Calculated properties

r2SCAN predicts that Cu5BaP3 in Cmcm has a spectral reflectance R(λ) at 450 nm of 41 %, a spectral reflectance R(λ) at 550 nm of 38 %, a spectral reflectance R(λ) at 633 nm of 35 % and a spectral reflectance R(λ) at 650 nm of 34 %.
r2SCAN predicts that PdRh5Mg6 in Cmmm has a spectral reflectance R(λ) at 450 nm of 53 %, a spectral reflectance R(λ) at 550 nm of 58 %, a spectral reflectance R(λ) at 633 nm of 58 % and a spectral reflectance R(λ) at 650 nm of 58 %.
r2SCAN gives Sc2NiPt3 in Cmmm a spectral reflectance R(λ) at 450 nm of 55 %, a spectral reflectance R(λ) at 550 nm of 56 %, a spectral reflectance R(λ) at 633 nm of 55 % and a spectral reflectance R(λ) at 650 nm of 55 %.
r2SCAN gives Hf5Si3 in P63/mcm a spectral reflectance R(λ) at 450 nm of 50 %, a spectral reflectance R(λ) at 550 nm of 53 %, a spectral reflectance R(λ) at 633 nm of 53 % and a spectral reflectance R(λ) at 650 nm of 52 %.
r2SCAN predicts that V6AuAs in Pm-3 has a spectral reflectance R(λ) at 450 nm of 58 %, a spectral reflectance R(λ) at 550 nm of 61 %, a spectral reflectance R(λ) at 633 nm of 60 % and a spectral reflectance R(λ) at 650 nm of 60 %.
r2SCAN predicts that HfNbSn in I4/mmm has a spectral reflectance R(λ) at 450 nm of 49 %, a spectral reflectance R(λ) at 550 nm of 53 %, a spectral reflectance R(λ) at 633 nm of 55 % and a spectral reflectance R(λ) at 650 nm of 54 %.
r2SCAN predicts that PbZr2O2 in I4/mmm has a spectral reflectance R(λ) at 450 nm of 46 %, a spectral reflectance R(λ) at 550 nm of 36 %, a spectral reflectance R(λ) at 633 nm of 32 % and a spectral reflectance R(λ) at 650 nm of 31 %.
r2SCAN gives Ag7Te in Fm-3m a spectral reflectance R(λ) at 450 nm of 59 %, a spectral reflectance R(λ) at 550 nm of 72 %, a spectral reflectance R(λ) at 633 nm of 78 % and a spectral reflectance R(λ) at 650 nm of 79 %.
r2SCAN gives SrPt2GaGe in P4/nmm a spectral reflectance R(λ) at 450 nm of 49 %, a spectral reflectance R(λ) at 550 nm of 57 %, a spectral reflectance R(λ) at 633 nm of 65 % and a spectral reflectance R(λ) at 650 nm of 66 %.
r2SCAN predicts that SnMgCa2N in P4/mmm has a spectral reflectance R(λ) at 450 nm of 36 %, a spectral reflectance R(λ) at 550 nm of 29 %, a spectral reflectance R(λ) at 633 nm of 30 % and a spectral reflectance R(λ) at 650 nm of 33 %.
r2SCAN gives GaPdHf in P-62m a spectral reflectance R(λ) at 450 nm of 50 %, a spectral reflectance R(λ) at 550 nm of 54 %, a spectral reflectance R(λ) at 633 nm of 53 % and a spectral reflectance R(λ) at 650 nm of 53 %.
r2SCAN gives Zn6Pd5 in Immm a spectral reflectance R(λ) at 450 nm of 52 %, a spectral reflectance R(λ) at 550 nm of 60 %, a spectral reflectance R(λ) at 633 nm of 68 % and a spectral reflectance R(λ) at 650 nm of 69 %.
r2SCAN gives Ba2Pt3Zn5 in Ibam a spectral reflectance R(λ) at 450 nm of 52 %, a spectral reflectance R(λ) at 550 nm of 59 %, a spectral reflectance R(λ) at 633 nm of 61 % and a spectral reflectance R(λ) at 650 nm of 61 %.
r2SCAN predicts that ScRhIr2B in P4/mmm has a spectral reflectance R(λ) at 450 nm of 55 %, a spectral reflectance R(λ) at 550 nm of 49 %, a spectral reflectance R(λ) at 633 nm of 50 % and a spectral reflectance R(λ) at 650 nm of 50 %.
r2SCAN predicts that Al3Hf5N in P6_3/mcm has a spectral reflectance R(λ) at 450 nm of 45 %, a spectral reflectance R(λ) at 550 nm of 52 %, a spectral reflectance R(λ) at 633 nm of 57 % and a spectral reflectance R(λ) at 650 nm of 56 %.
r2SCAN predicts that Ag9Ca2Sr in R-3m has a spectral reflectance R(λ) at 450 nm of 74 %, a spectral reflectance R(λ) at 550 nm of 82 %, a spectral reflectance R(λ) at 633 nm of 85 % and a spectral reflectance R(λ) at 650 nm of 85 %.
r2SCAN predicts that Mg4Sn5 in I4/mmm has a spectral reflectance R(λ) at 450 nm of 83 %, a spectral reflectance R(λ) at 550 nm of 80 %, a spectral reflectance R(λ) at 633 nm of 79 % and a spectral reflectance R(λ) at 650 nm of 80 %.
r2SCAN predicts that IrV2Ti in F-43m has a spectral reflectance R(λ) at 450 nm of 60 %, a spectral reflectance R(λ) at 550 nm of 58 %, a spectral reflectance R(λ) at 633 nm of 62 % and a spectral reflectance R(λ) at 650 nm of 62 %.
r2SCAN predicts that Cu2RhSe2S in C2/m has a spectral reflectance R(λ) at 450 nm of 40 %, a spectral reflectance R(λ) at 550 nm of 46 %, a spectral reflectance R(λ) at 633 nm of 46 % and a spectral reflectance R(λ) at 650 nm of 46 %.
r2SCAN gives Ag5Ga3 in P-4m2 a spectral reflectance R(λ) at 450 nm of 74 %, a spectral reflectance R(λ) at 550 nm of 73 %, a spectral reflectance R(λ) at 633 nm of 73 % and a spectral reflectance R(λ) at 650 nm of 74 %.
r2SCAN predicts that AuPt5La6 in C2/m has a spectral reflectance R(λ) at 450 nm of 22 %, a spectral reflectance R(λ) at 550 nm of 88 %, a spectral reflectance R(λ) at 633 nm of 78 % and a spectral reflectance R(λ) at 650 nm of 76 %.
r2SCAN predicts that Zn10AgZr in Pmmm has a spectral reflectance R(λ) at 450 nm of 62 %, a spectral reflectance R(λ) at 550 nm of 57 %, a spectral reflectance R(λ) at 633 nm of 52 % and a spectral reflectance R(λ) at 650 nm of 51 %.
r2SCAN gives MnCr5Si2 in P-4m2 a spectral reflectance R(λ) at 450 nm of 59 %, a spectral reflectance R(λ) at 550 nm of 59 %, a spectral reflectance R(λ) at 633 nm of 61 % and a spectral reflectance R(λ) at 650 nm of 61 %.
r2SCAN predicts that SnIrTm in P-62m has a spectral reflectance R(λ) at 450 nm of 48 %, a spectral reflectance R(λ) at 550 nm of 41 %, a spectral reflectance R(λ) at 633 nm of 38 % and a spectral reflectance R(λ) at 650 nm of 39 %.
r2SCAN predicts that V2BC in Cmcm has a spectral reflectance R(λ) at 450 nm of 46 %, a spectral reflectance R(λ) at 550 nm of 52 %, a spectral reflectance R(λ) at 633 nm of 58 % and a spectral reflectance R(λ) at 650 nm of 59 %.
r2SCAN gives ZnPt2Sc2 in Immm a spectral reflectance R(λ) at 450 nm of 38 %, a spectral reflectance R(λ) at 550 nm of 44 %, a spectral reflectance R(λ) at 633 nm of 51 % and a spectral reflectance R(λ) at 650 nm of 53 %.
r2SCAN gives Ga12Al6Sn in R-3m a spectral reflectance R(λ) at 450 nm of 85 %, a spectral reflectance R(λ) at 550 nm of 85 %, a spectral reflectance R(λ) at 633 nm of 85 % and a spectral reflectance R(λ) at 650 nm of 85 %.
r2SCAN gives Ta4AlSe8 in F-43m a spectral reflectance R(λ) at 450 nm of 28 %, a spectral reflectance R(λ) at 550 nm of 33 %, a spectral reflectance R(λ) at 633 nm of 34 % and a spectral reflectance R(λ) at 650 nm of 36 %.
r2SCAN predicts that Ir2LaGeP in P4/nmm has a spectral reflectance R(λ) at 450 nm of 41 %, a spectral reflectance R(λ) at 550 nm of 42 %, a spectral reflectance R(λ) at 633 nm of 47 % and a spectral reflectance R(λ) at 650 nm of 49 %.
r2SCAN gives AlNi4Y in F-43m a spectral reflectance R(λ) at 450 nm of 47 %, a spectral reflectance R(λ) at 550 nm of 47 %, a spectral reflectance R(λ) at 633 nm of 60 % and a spectral reflectance R(λ) at 650 nm of 62 %.
r2SCAN gives Rh2Ga in Pnma a spectral reflectance R(λ) at 450 nm of 59 %, a spectral reflectance R(λ) at 550 nm of 67 %, a spectral reflectance R(λ) at 633 nm of 67 % and a spectral reflectance R(λ) at 650 nm of 67 %.
r2SCAN predicts that Mg3Ni6Si2 in Im-3m has a spectral reflectance R(λ) at 450 nm of 57 %, a spectral reflectance R(λ) at 550 nm of 57 %, a spectral reflectance R(λ) at 633 nm of 62 % and a spectral reflectance R(λ) at 650 nm of 62 %.